Formula	Space group	System	Functional	Remark	Result
L10 AuCu	-	uniaxial [110] strain of +1%	PBEsol	-	electronic DOS in a window of about ±0.2 eV centered on the Fermi energy 0.297 states/eV per atom; average vF 9.293 10⁵ m/s; E(ε) − E(0) 0.346 meV per atom; uniaxial stress (+ tensile, − compressive) 0.666 GPa
Co4Ga3Mn	R-3m, rhombohedral	-2.4% (0001) biaxial strain	HSE06	doubtful: the run may have ended in a false, metastable or unconverged electronic or spin state	electronic DOS in a window of about ±0.2 eV centered on the Fermi energy 0.432 states/eV per atom; near-EF spin polarization -43.82 %; maximum spin magnetic moment on a single atom 3.881 μB; E(ε) − E(0) 11.50 meV per atom; direction-averaged in-plane stress σip (positive for tension) -5.595 GPa
AlW2	I4/mcm, tetragonal	cell parameters taken from Nb2Al	HSE06	-	electronic DOS in a window of about ±0.2 eV centered on the Fermi energy 0.463 states/eV per atom
NiTi2	I4/mmm, tetragonal	-	rMS-RPBEl	-	electronic DOS in a window of about ±0.2 eV centered on the Fermi energy 0.746 states/eV per atom; average vF 3.583 10⁵ m/s
InSnTi6	Pm-3, cubic	-	r2SCAN	-	electronic DOS in a window of about ±0.2 eV centered on the Fermi energy 1.457 states/eV per atom; Voigt–Reuss–Hill shear modulus 48.44 GPa; E_VRH 127.9 GPa; single-crystal elastic constant C11 210.3 GPa; single-crystal elastic constant C12 72.55 GPa; single-crystal elastic constant C44 38.16 GPa
CoFeTa4	I422, tetragonal	-	SG4	-	electronic DOS in a window of about ±0.2 eV centered on the Fermi energy 1.002 states/eV per atom
C4HfTi4	I4/m, tetragonal	-	optB88-vdW+SOC	-	electronic DOS in a window of about ±0.2 eV centered on the Fermi energy 0.293 states/eV per atom
B4YZr	P6/mmm, hexagonal	-	HSE06	-	electronic DOS in a window of about ±0.2 eV centered on the Fermi energy 0.186 states/eV per atom
beta-Sn	I41/amd, tetragonal	uniaxial [001] strain of +1%	LDA+SOC	-	electronic DOS in a window of about ±0.2 eV centered on the Fermi energy 0.460 states/eV per atom; average vF 12.54 10⁵ m/s; E(ε) − E(0) 0.555 meV per atom; uniaxial stress (+ tensile, − compressive) 0.811 GPa
BCaCo2P	I4mm, tetragonal	-	r²SCAN+rVV10	-	electronic DOS in a window of about ±0.2 eV centered on the Fermi energy 0.326 states/eV per atom
Ga3Ni2Ru	P4/mmm, tetragonal	-	MVS	-	electronic DOS in a window of about ±0.2 eV centered on the Fermi energy 0.365 states/eV per atom
CuO	P42/mmc	-	SCAN	-	electronic DOS in a window of about ±0.2 eV centered on the Fermi energy 0.533 states/eV per atom; average vF 3.096 10⁵ m/s
MoNbSi	P-62m, hexagonal	-	HISS	-	electronic DOS in a window of about ±0.2 eV centered on the Fermi energy 0.236 states/eV per atom
Ca2InNi2	Immm, orthorhombic	-	BEEF-vdW	-	electronic DOS in a window of about ±0.2 eV centered on the Fermi energy 0.753 states/eV per atom
BaMg2Zn2	I4/mmm, tetragonal	-	HISS	-	electronic DOS in a window of about ±0.2 eV centered on the Fermi energy 0.616 states/eV per atom
CaScPt2Zn	I-4m2	-	PBEsol	-	electronic DOS in a window of about ±0.2 eV centered on the Fermi energy 0.484 states/eV per atom; unscreened plasma energy averaged over polarisation directions 4.036 eV; intraband plasma frequency ωp (E ∥ ab) 3.720 eV; unscreened plasma frequency along c 4.603 eV; directionally averaged resistivity–mean free path product 17.39 10⁻¹⁶ Ω m²; in-plane ρ0 × λ (⊥ c) 20.00 10⁻¹⁶ Ω m²